First-principles data

With r2SCAN, we obtain for monoclinic LaO6SbTi in P2/m, #10 an ion-clamped dielectric constant (r²SCAN) of 4.15.
With r²SCAN+rVV10, we obtain for triclinic Hf22LiRb7Te48 in P1, #1 an enthalpy of formation of -1.01 eV atom⁻¹.
Calculations on monoclinic As3Se6Y7 in C2/m, #12 with r²SCAN+rVV10 yield a mean atomic volume of 27.2 Å^3/atom.
With r2SCAN, we obtain for hexagonal InMg14Mn in P-6m2, #187 a highest magnetic moment on any atom of 4.29 μB, a magnetization of 0.13 T, a modulus of the electron spin polarization P(EF) of 19 % and an energy change from FM to the most stable non-FM ordering of 25 meV per magnetic atom.
With r2SCAN, we obtain for 2H-copper aluminum oxide (temperature: 300, carriers: electrons, doping: 19) a second-best-axis μn at 300 K computed with AMSET of 66 cm² V⁻¹ s⁻¹, a fraction of electron scattering due to polar phonons in the pure crystal at 300 K of 61 %, a polar optical phonon scattering rate of electrons in the pure crystal at 300 K of 13.5 per ps, an electron mobility at n = 10¹⁹ cm⁻³ and 300 K (AMSET) of 43 cm² V⁻¹ s⁻¹, an electrical conductivity σ calculated with AMSET for 10¹⁹ cm⁻³ electron doping at 300 K of 68 S/cm and a (S²σ)_max along the best-performing axis (n-type, T = 300 K, AMSET) of 9.9 μW/(cm K²).
With r2SCAN, we obtain for tetragonal As2Li2Mn3RbSb in P4/nmm, #129 a mass per unit volume of 4.40 g/cm3, a decomposition energy ΔEd (compound minus competing phases) of 42 meV atom⁻¹ and an energy of cohesion of 3.04 eV atom⁻¹.
Calculations on the orthorhombic Si3Y2 (010) surface in Immm, #71 with r²SCAN+rVV10 yield a γ_surf of 0.47 J m⁻².
With HSE06, we obtain for Ca7Cu8ZnO16 in Pmm2 a highest magnetic moment on any atom of 0.71 μB and a magnetization of 0.24 T.
With r2SCAN, we obtain for cubic AgAlLaO6Ta in F-43m, #216 a mean atomic volume of 11.6 Å^3/atom.
Calculations on monoclinic N14O6Si17 in P21, #4 with r2SCAN yield a net magnetization of 0.00 Bohr magnetons per atom.
With r2SCAN, we obtain for tetragonal Al2SiU in P4/mmm, #123 a highest magnetic moment on any atom of 1.99 μB, a magnetization of 0.00 T, a modulus of the electron spin polarization P(EF) of 0.00 % and an energy change from FM to the most stable non-FM ordering of -131 meV per magnetic atom.
With DD-r²SCANH with spin-orbit coupling, we obtain for rhombohedral BN2O4Rb2Y3 in R-3m, #166 an Eg^dir − Eg (DD-r2SCANH) of 0.05 eV.
Calculations on tetragonal Cs2NaTaTe4 in P42/nnm, #134 with r²SCAN+rVV10 yield a modulus of rigidity (G) of 7 GPa and a Young's modulus of elasticity of 17 GPa.
Calculations on triclinic O36ReTa11Y4 in P1, #1 with r²SCANh yield a calculated Eg of 1.50 eV.
With r²SCAN+rVV10, we obtain for Li9Pt2Ir8Te20 in P-3m1 a calculated Eg of 0.00 eV.
Calculations on hexagonal Al6F27RbSi2 in P-6m2, #187 with r2SCAN yield a mean surface energy of the equilibrium morphology of 0.30 J m⁻², a relative area of the most exposed facet family in the Wulff construction of 62 %, a Wulff shape flatness of 3.03, an elongation of the equilibrium crystal shape of 1, an equilibrium crystal shape (ECS) sphericity Ψ of 0.71 and an energy of formation for a particle 5 nanometres in size of -3.628 eV atom⁻¹.
With r²SCAN+rVV10, we obtain for tetragonal CdHg4Se4Te in I-4m2, #119 an enthalpy of formation of -0.31 eV atom⁻¹.
With r²SCAN+rVV10, we obtain for CaPbS2 in P4/mmm a bulk modulus B of 61 GPa.
Calculations on chalcopyrite zinc germanium nitride with r2SCAN yield a mass per unit volume of 6.09 g/cm3, a decomposition energy ΔEd (compound minus competing phases) of 6 meV atom⁻¹ and an energy of cohesion of 4.06 eV atom⁻¹.
Calculations on the orthorhombic CuNdO3 (011) surface in Pnma, #62 with r²SCAN+U yield a γ_surf of 1.36 J m⁻².
With PBEsol, we obtain for the tetragonal IrPt3Si2 (110) surface in P-4m2, #115 an electron work function of 5.11 eV.
Calculations on tetragonal Cs2SiTe3 in P42/m, #84 with HSE06 yield a calculated Eg of 1.85 eV.
With r²SCAN+rVV10, we obtain for cubic N3OTi3 in Pm-3m, #221 an enthalpy of formation of -1.72 eV atom⁻¹.
With r2SCAN, we obtain for hexagonal AsAuBa in P63/mmc, #194 a mass per unit volume of 8.22 g/cm3, a decomposition energy ΔEd (compound minus competing phases) of -147 meV atom⁻¹, an energy of cohesion of 3.86 eV atom⁻¹ and a DOS at EF of 0.04 per eV per atom.
With optB86b-vdW, we obtain for triclinic Bi5FN4O19Pb in P1, #1 a mean atomic volume of 13.0 Å^3/atom.
With r2SCAN, we obtain for Ti3Ru3Pt2 in P2/m an enthalpy of formation of -0.68 eV atom⁻¹.
With r²SCAN+rVV10, we obtain for orthorhombic Cs2I2Nb40Sb11Te4 in Imm2, #44 a mean atomic volume of 21.7 Å^3/atom.
Calculations on the (111) surface of Fe2Al2Ge in C2/m with r2SCAN yield a γ_surf of 1.46 J m⁻².
With r²SCAN+rVV10, we obtain for trigonal B6LiNa2Si2 in P-3m1, #164 an enthalpy of formation of -0.14 eV atom⁻¹.
Calculations on monoclinic Ag8Cs2Na2O20Rb3V5 in C2, #5 with r²SCAN+rVV10 yield a conduction-band effective mass of 1.39 m_e.
Calculations on Na3TaTe4 in Pmn21 with r²SCAN+rVV10 yield a mass per unit volume of 4.66 g/cm3, a decomposition energy ΔEd (compound minus competing phases) of 37 meV atom⁻¹ and an energy of cohesion of 3.47 eV atom⁻¹.
With r²SCAN+rVV10, we obtain for the hexagonal NaRb2 (20-21) surface in P63/mmc, #194 an electron work function of 2.19 eV.